Calculated properties

## Ga1 In2 N4 Sc1 [C2/m]
HSE results
computed VBM–CBM gap: 1.94 eV